DFT results

Fe$_{4}$As (space group P-43m, no. 215) was studied in PET-OMat-S (machine-learned potential), where its elastic stiffness coefficient c$_{11}$ equals -26.42 GPa, its elastic stiffness coefficient c$_{12}$ equals 132.1 GPa and its elastic stiffness coefficient c$_{44}$ equals -514.1 GPa.
Within GFN1-xTB (tight binding), NiSi2 (space group Fm-3m) is found to have an elastic stiffness coefficient c$_{11}$ of 96.61 GPa, an elastic stiffness coefficient c$_{12}$ of 97.40 GPa and an elastic stiffness coefficient c$_{44}$ of 18.07 GPa.
Within PBEsol, TlScF4 (space group P4/mmm) (remark: doubtful: the cell is unstable against strain in DFT) is found to have an elastic stiffness coefficient c$_{11}$ of 164.9 GPa, an elastic stiffness coefficient c$_{12}$ of 9.48 GPa, an elastic stiffness coefficient c$_{13}$ of 12.89 GPa, an elastic stiffness coefficient c$_{33}$ of 74.02 GPa and an elastic stiffness coefficient c$_{44}$ of -28.42 GPa.
Within LDA, Na2CdSe2O6 (space group R-3m) (remark: doubtful: the cell is unstable against strain in DFT) is found to have an elastic stiffness coefficient c$_{11}$ of 62.76 GPa, an elastic stiffness coefficient c$_{12}$ of 103.2 GPa, an elastic stiffness coefficient c$_{13}$ of 28.65 GPa, an elastic stiffness coefficient c$_{33}$ of 74.13 GPa and an elastic stiffness coefficient c$_{44}$ of -99.33 GPa.
AuVC2O6 (space group R-3) was studied in MACE-MPA-0 (machine-learned potential) (remark: doubtful: it relaxed to a cell whose proportions differ from the given one's by over 8%), where its elastic stiffness coefficient c$_{11}$ equals 128.4 GPa, its elastic stiffness coefficient c$_{12}$ equals 83.88 GPa, its elastic stiffness coefficient c$_{13}$ equals 60.91 GPa, its elastic stiffness coefficient c$_{33}$ equals 69.84 GPa and its elastic stiffness coefficient c$_{44}$ equals -13.25 GPa.
Ca$_{2}$CrO$_{2}$Cl$_{2}$ (space group I4/mmm, no. 139) was studied in SevenNet-0 (machine-learned potential) (remark: not the ground state), where its elastic stiffness coefficient c$_{11}$ equals 98.77 GPa, its elastic stiffness coefficient c$_{12}$ equals 60.79 GPa, its elastic stiffness coefficient c$_{13}$ equals 25.90 GPa, its elastic stiffness coefficient c$_{33}$ equals 57.48 GPa and its elastic stiffness coefficient c$_{44}$ equals -15.00 GPa.
Within PBEsol, Ti (space group Im-3m) (remark: doubtful: the cell is unstable against strain in DFT) is found to have an elastic stiffness coefficient c$_{11}$ of 102.9 GPa, an elastic stiffness coefficient c$_{12}$ of 121.5 GPa and an elastic stiffness coefficient c$_{44}$ of 40.70 GPa.
In$_{2}$O (space group Pn-3m, no. 224) was studied in PET-OMAD-S (machine-learned potential), where its elastic stiffness coefficient c$_{11}$ equals 75.57 GPa, its elastic stiffness coefficient c$_{12}$ equals 48.73 GPa and its elastic stiffness coefficient c$_{44}$ equals -27.31 GPa.
BaCu2PCl (space group I4mm) was studied in PET-OMat-S+D3(BJ) (machine-learned potential) (remark: doubtful: the cell is unstable against strain in DFT), where its elastic stiffness coefficient c$_{11}$ equals 92.92 GPa, its elastic stiffness coefficient c$_{12}$ equals -10.42 GPa, its elastic stiffness coefficient c$_{13}$ equals 10.31 GPa, its elastic stiffness coefficient c$_{33}$ equals 39.39 GPa and its elastic stiffness coefficient c$_{44}$ equals -7.74 GPa.
ZrSi$_{2}$C$_{2}$Sn (space group P3m1, no. 156) was studied in PET-OMat-S (machine-learned potential), where its elastic stiffness coefficient c$_{11}$ equals 184.7 GPa, its elastic stiffness coefficient c$_{12}$ equals 89.47 GPa, its elastic stiffness coefficient c$_{13}$ equals 50.72 GPa, its elastic stiffness coefficient c$_{33}$ equals 313.3 GPa and its elastic stiffness coefficient c$_{44}$ equals -140.3 GPa.
Within PET-OMat-S (machine-learned potential), Nb (space group Fm-3m, no. 225) (remark: doubtful: the cell is unstable against strain in DFT) is found to have an elastic stiffness coefficient c$_{11}$ of 0.59 GPa, an elastic stiffness coefficient c$_{12}$ of 223.7 GPa and an elastic stiffness coefficient c$_{44}$ of -42.16 GPa.
PdCu$_{7}$In$_{4}$ (space group P-3m1, no. 164) was studied in PET-OMat-S (machine-learned potential), where its elastic stiffness coefficient c$_{11}$ equals 155.0 GPa, its elastic stiffness coefficient c$_{12}$ equals 98.27 GPa, its elastic stiffness coefficient c$_{13}$ equals 71.36 GPa, its elastic stiffness coefficient c$_{33}$ equals 160.8 GPa and its elastic stiffness coefficient c$_{44}$ equals 5.09 GPa.
SrAg$_{4}$AsBi (space group R3m, no. 160) was studied in SevenNet-0 (machine-learned potential), where its elastic stiffness coefficient c$_{11}$ equals 72.20 GPa, its elastic stiffness coefficient c$_{12}$ equals 47.71 GPa, its elastic stiffness coefficient c$_{13}$ equals 29.07 GPa, its elastic stiffness coefficient c$_{33}$ equals 48.65 GPa and its elastic stiffness coefficient c$_{44}$ equals 2.89 GPa.
the gold chromium sulfide AuCrS2 (space group R-3m) was studied in MACE-MPA-0 (machine-learned potential) (remark: not the ground state), where its elastic stiffness coefficient c$_{11}$ equals 102.3 GPa, its elastic stiffness coefficient c$_{12}$ equals 72.35 GPa, its elastic stiffness coefficient c$_{13}$ equals 73.61 GPa, its elastic stiffness coefficient c$_{33}$ equals 98.82 GPa and its elastic stiffness coefficient c$_{44}$ equals -94.64 GPa.
PbS (space group F-43m, no. 216) was studied in BLYP (remark: doubtful: the cell is unstable against strain in DFT), where its elastic stiffness coefficient c$_{11}$ equals 35.73 GPa, its elastic stiffness coefficient c$_{12}$ equals 29.40 GPa and its elastic stiffness coefficient c$_{44}$ equals -2.57 GPa.
ZnSnO$_{2}$ (space group P4mm, no. 99) was studied in PBE+D3(BJ) (remark: doubtful: the cell is unstable against strain in DFT), where its elastic stiffness coefficient c$_{11}$ equals 90.53 GPa, its elastic stiffness coefficient c$_{12}$ equals 83.86 GPa, its elastic stiffness coefficient c$_{13}$ equals 9.68 GPa, its elastic stiffness coefficient c$_{33}$ equals 20.58 GPa and its elastic stiffness coefficient c$_{44}$ equals -5.15 GPa.